compound	symmetry	system	functional	remark	substitution energy E_sub [eV]
InSnO3Br	Pmmm, orthorhombic	tin-site gallium, 1 of 4 replaced	DFT (PBEsol)	-	1.65
LiPt6Cd	P4/mmm, tetragonal	cadmium-site silver, 1 of 4 replaced	r2SCAN meta-GGA	doubtful: it includes the strain energy of another functional's geometry	0.94
Si4C3Ge	I-42m	B substituting for C (site 1 of 2), 1 in 12	PET-OMat-S (machine-learned potential)	-	0.24
SnWS3Se	P3m1, trigonal	selenium-site phosphorus, 1 of 4 replaced	r²SCAN+D3(BJ)	-	1.21
half-Heusler YNiBi	-	bismuth-site lead, 1 of 8 replaced	revPBE	doubtful: it includes the strain energy of another functional's geometry	0.65
V2CN	P4/mmm, tetragonal	vanadium-site tungsten (next to 4 C and 2 N), 1 of 16 replaced	DFT (PBE)	-	1.56
SnSi3C4	P3m1, trigonal	carbon-site nitrogen (site 1 of 4), biaxially strained by -1.5% in the ordered crystal's own (0001) plane, 1 out of 16	PET-OMAD-S (machine-learned potential)	-	-1.25
olivine-type magnesium thioaluminate	-	aluminum-site mercury (4-fold site), 1 of 8 replaced	PBEsol+D3(BJ)	doubtful: it includes the strain energy of another functional's geometry	3.73
FeNiCu	P3m1, trigonal	iron-site manganese, 1 of 9 replaced	MACE-MPA-0 (machine-learned potential)	-	-0.03
HfSiC2	P3m1, trigonal	hafnium-site lanthanum (site 3 of 3), 1 of 12 replaced	SevenNet-l3i5 (machine-learned potential)	-	2.21
WMoO6	Amm2, orthorhombic	molybdenum-site niobium, 1 of 4 replaced	WC	doubtful: it includes the strain energy of another functional's geometry	-0.81
Ga7AlAs8	Pm, monoclinic	arsenic-site germanium (site 1 of 6), 1 of 16 replaced	r2SCAN meta-GGA	-	1.46
zirconium nitride bromide (ZrNBr)	-	nitrogen-site phosphorus in a sheet, 1 of 8 replaced	DFT-LDA	-	3.55
elemental silver (Ag)	Fm-3m, cubic	substitutional nickel, 1 of 27 replaced	DFT (PBE)	doubtful	0.62
Sn2GeSi3N8	Imm2	Ga substituting for Si (4-fold site), 1 in 6	r2SCAN meta-GGA	doubtful: it includes the strain energy of another functional's geometry	1.92
Bi2Sb4Te9	P1, triclinic	tellurium-site bromine (site 3 of 9), 1 of 18 replaced	r²SCAN+D3(BJ)	-	-0.33
NbWC	P4/nmm, tetragonal	niobium-site zirconium, 1 of 8 replaced	MACE-MPA-0 (machine-learned potential)	-	-0.56
4H-tin(IV) sulfide	-	sulfur-site selenium (site 1 of 2), 1 of 16 replaced	PBE+D3(BJ)	-	0.29
In4Ga3AlN8	P3m1, trigonal	indium-site tin (site 2 of 4), 1 of 12 replaced	DFT (PBEsol)	-	0.25
LiBiPb2O6	R3, rhombohedral	lead-site hafnium (site 2 of 2), 1 of 6 replaced	DFT (PBEsol)	-	-7.88
GaAl5N5P	P3m1	Cd substituting for Al (site 2 of 5), 1 in 15	DFT (PBE)	doubtful: it includes the strain energy of another functional's geometry	2.83
Zr2CN	R-3m, rhombohedral	carbon-site boron, 1 of 7 replaced	DFT (PBE)	doubtful: it includes the strain energy of another functional's geometry	0.93
Y2CdS4	I41/amd	Tl substituting for Cd, 1 in 4	DFT-LDA	-	0.96
InGa2AlO6	R3, rhombohedral	indium-site lead, 1 of 4 replaced	RPBE	doubtful: it includes the strain energy of another functional's geometry	2.50